First-principles data

Crystal & Space group & Theory & Result \\
\hline
Zn2BiK3O6 & C2/m, monoclinic & r2SCAN shifted to the HSE06 gap & refractive index along c* at a wavelength of 589 nm 1.91; n_b(589 nm) 2.03; real part of the refractive index for E ∥ a at 589 nm 2.03 \\
AsF3 & Pna21, orthorhombic & r2SCAN+rVV10 shifted to the HSE06 gap & real part of the refractive index for E ∥ a at 589 nm 1.57; n_b(589 nm) 1.61; c-axis refractive index at 589 nm 1.58 \\